monoclinic Ge₃SSe₄Sn₂ (Cm, monoclinic), Sb(Sn) center (next to 6 Se), 1 of 6 replaced by WC (remark: doubtful: it includes the strain energy of another functional's geometry) => substitution energy 0.91 eV
zinc-blende ZnS (F-43m), W substituting for Zn, 1 in 16 by vdW-DF => substitution energy 4.49 eV
AsSn, Al(As) center in a sheet, 1 of 18 replaced by LDA => substitution energy 1.37 eV
ZrAu2Al (Fm-3m), Nb substituting for Zr, 1 in 8 by TM (remark: doubtful: it includes the strain energy of another functional's geometry) => substitution energy 1.83 eV
orthorhombic CuIrNiS₄ (Imma, orthorhombic), Nb(Ir) center, 1 of 4 replaced by HSE06 => substitution energy -1.19 eV
Pd2In3 (P-3m1), Y substituting for Pd, 1 in 18 by HSE06 => substitution energy 2.28 eV
trigonal SeTeZn₂ (P3m1, trigonal), Bi(Te) center (site 4 of 4), 1 of 12 replaced by r2SCAN+D3(BJ)-ATM (remark: doubtful: it includes the strain energy of another functional's geometry) => substitution energy 2.10 eV
cubic F₆MgMnRb₂ (Fm3̄m, cubic), In(Mg) center, 1 of 4 replaced by PBEsol => substitution energy 5.10 eV
TiAl3-type Pd3In (I4/mmm), Re substituting for Pd (site 2 of 2), 1 in 24 by PBEsol => substitution energy 2.52 eV
CdI2-type Se₂Sn, P(Se) center, 1 of 18 replaced by PET-OMat-S+D3(BJ) (machine-learned potential) => substitution energy 1.45 eV
cubic InTa₃ (Pm3̄n, cubic), Mg(In) center, 1 of 8 replaced by SG4 => substitution energy 0.99 eV
hexagonal AsLaPt (P6̄m2, hexagonal), Ba(La) center, 1 of 12 replaced by MS-PBEl (remark: doubtful: it includes the strain energy of another functional's geometry) => substitution energy 1.27 eV